{"formula": "monoclinic Ga2TaScSi2(100)", "sg": "No. 5", "case": "8.9 Å thick film", "xc": "PET-OMAD-S (machine-learned potential)", "specific surface energy [J/m^2]": 1.32}
{"formula": "trigonal Al2PAs", "sg": "No. 156", "case": "Sn_As, site fraction 1/9", "xc": "PBE", "cell length a [angstrom]": 3.975, "lattice constant c [angstrom]": 6.588, "average nearest-neighbor distance at the 4-coordinate dopant site [angstrom]": 2.612, "atomic volume change ΔΩ/Ω0 [%]": 1.461}
{"formula": "trigonal Al2CaSi2", "sg": "No. 164", "xc": "PBEsol", "heat of formation [eV/atom]": -0.31}
{"formula": "rhombohedral CSi3(11-20)", "sg": "No. 160", "case": "10.2 Å thick film", "xc": "PBE", "electron work function [eV]": 4.70}
{"formula": "Ti2O3", "sg": "R-3c", "case": "(0001) surface, 9.2 Å film", "xc": "PBE", "density of electronic states g(E) within roughly 0.2 eV on either side of the Fermi level [states/eV per atom]": 0.985}
{"formula": "ZrSi2-type HfSi2(001)", "case": "9.1 Å thick film", "xc": "PBEsol", "average nearest-neighbour interatomic distance [angstrom]": 2.525, "distance between the top and bottom atomic planes of the slab [angstrom]": 7.550, "shortest interatomic distance [angstrom]": 2.376}
{"formula": "trigonal CuAgCo", "sg": "No. 156", "case": "Mn_Co, site fraction 1/9", "xc": "PBEsol", "remark": "not the ground state", "cell length a [angstrom]": 2.649, "lattice constant c [angstrom]": 6.471, "average nearest-neighbor distance at the 12-coordinate dopant site [angstrom]": 2.677, "atomic volume change ΔΩ/Ω0 [%]": 0.925}
{"formula": "orthorhombic VLaN2F2(110)", "sg": "No. 74", "case": "5.3 Å thick film", "xc": "PBEsol", "ionization potential [eV]": 5.45}
{"formula": "InGaP2", "sg": "P3m1", "case": "neutral In vacancy (site 1 of 2), 32-atom cell", "xc": "AM05", "remark": "doubtful: the moment doesn't fit the electron count, so bands are partly filled on this k-mesh", "net spin magnetization integrated over the cell [Bohr magnetons]": 0.890, "highest spin moment of any atom [Bohr magnetons]": 0.285}
{"formula": "orthorhombic SnCuAg2(100)", "sg": "No. 59", "case": "4.7 Å thick film", "xc": "PBE", "computed bandgap energy [eV]": 0.00}
{"formula": "TaAs", "sg": "I41md", "case": "(100) surface, 5.1 Å film", "xc": "PBE", "computed bandgap energy [eV]": 0.00}
{"formula": "monoclinic Ga3AlAg4Se4Te4", "sg": "No. 5", "xc": "PBEsol", "cell volume per atom [A^3/atom]": 27.0}
{"formula": "rhombohedral ZnCdS2", "sg": "No. 160", "case": "Au_Zn, site fraction 1/7", "xc": "revPBE", "remark": "doubtful: it includes the strain energy of another functional's geometry", "substitution energy E_sub [eV]": 2.82}
{"formula": "Y4As3F3", "sg": "P2/m", "case": "O substituting for F (2-fold site), 16.7% O", "xc": "PBEsol", "remark": "doubtful", "net spin magnetization integrated over the cell [Bohr magnetons]": 0.000, "highest spin moment of any atom [Bohr magnetons]": 0.000}
{"formula": "orthorhombic Pb5S4Se", "sg": "No. 71", "xc": "PBE", "computed widest DOS gap near the Fermi level EF [eV]": 0.447, "computed energy gap between occupied and unoccupied states [eV]": 0.447}
{"formula": "t-HfO2(100)", "case": "3.6 Å thick film", "xc": "r2SCAN", "computed bandgap energy [eV]": 4.46, "expt.": "bulk HfO2 (monoclinic, P21/c): band gap = 5.8 eV"}
{"formula": "Ga2TeS", "case": "freestanding sheet", "xc": "HSE06", "remark": "doubtful", "ionization potential [eV]": 5.33}
{"formula": "willemite-II Si3N4", "case": "neutral Vac_Si, cell size N_atoms = 28", "xc": "HSE06", "computed widest DOS gap near the Fermi level EF [eV]": 3.086, "computed energy gap between occupied and unoccupied states [eV]": 1.450, "net spin magnetization integrated over the cell [Bohr magnetons]": 4, "highest spin moment of any atom [Bohr magnetons]": 0.525, "expt.": "undoped Si3N4 (amorphous): band gap = 5.0 eV (approximate value)"}
{"formula": "rhombohedral Tl2ClBr(11-20)", "sg": "No. 166", "case": "6.8 Å thick film", "xc": "HSE06", "ionization potential [eV]": 5.76}
{"formula": "hexagonal K3Cl2Br", "sg": "No. 187", "case": "neutral Br_i, cell size N_atoms = 24", "xc": "PBE+D3(BJ)", "remark": "doubtful", "net spin magnetization integrated over the cell [Bohr magnetons]": 0.333, "highest spin moment of any atom [Bohr magnetons]": 0.109}
{"formula": "rhombohedral NiPtTe2", "sg": "No. 160", "xc": "LDA", "cell volume per atom [A^3/atom]": 20.6}
{"formula": "In", "sg": "P63/mmc", "case": "Sn substituting for In (site 2 of 2), 2.78% Sn", "xc": "PBE+D3(BJ)", "density of electronic states g(E) within roughly 0.4 eV on either side of the Fermi level [states/eV per atom]": 0.470}
{"formula": "CdI2-type MgCl2", "case": "freestanding sheet, layer number N = 1", "xc": "rVV10", "ionization potential [eV]": 8.35}
{"formula": "orthorhombic Nb2TiHf2C2N3", "sg": "No. 44", "xc": "r2SCAN", "density of electronic states g(E) within roughly 0.4 eV on either side of the Fermi level [states/eV per atom]": 0.384, "mixing energy relative to Ti3Nb2C2N3 and Hf3Nb2C2N3 in the Imm2 structure [meV atom⁻¹]": 5.098}
{"formula": "Rh2O3(II)-type In2O3", "xc": "PBEsol", "heat of formation [eV/atom]": -1.61, "expt.": "In2O3 (Ia-3): formation enthalpy = -930.9 kJ/mol (298 K)"}
{"formula": "monoclinic Zn3Ga2AlIn3O12", "sg": "No. 8", "xc": "r2SCAN", "remark": "doubtful: it includes the strain energy of another functional's geometry", "mixing energy relative to InGaZnO4 and InAlZnO4 in the R3m structure [meV atom⁻¹]": -2.244}
{"formula": "TaSiC2", "sg": "P3m1", "case": "neutral Ta-on-Si antisite (site 1 of 3), 36-atom cell, from the pure elements", "xc": "LDA", "remark": "doubtful: it includes the strain energy of another functional's geometry", "defect formation energy [eV]": -0.08}
{"formula": "trigonal Mg2SrN2", "sg": "No. 164", "case": "neutral Sr_i, 30-atom supercell, referenced to the pure elements", "xc": "PET-OMat-S (machine-learned potential)", "defect formation energy [eV]": 6.70}
{"formula": "tetragonal AgHfGe", "sg": "No. 139", "case": "neutral Ag_Ge, 30-atom supercell, referenced to the pure elements", "xc": "PBEsol", "defect formation energy [eV]": 1.88}
{"formula": "In2NAs", "sg": "P3m1", "case": "Si substituting for N (site 1 of 2), 12.5% Si", "xc": "PBE", "density of electronic states g(E) within roughly 0.4 eV on either side of the Fermi level [states/eV per atom]": 0.149}
{"formula": "hexagonal close-packed Zr(10-11)", "case": "14.8 Å thick film", "xc": "PBE", "density of electronic states g(E) within roughly 0.2 eV on either side of the Fermi level [states/eV per atom]": 1.324}
{"formula": "Ni3S2", "case": "(10-11)-oriented slab, ca. 12 Å thick", "xc": "AM05", "electron work function [eV]": 4.30}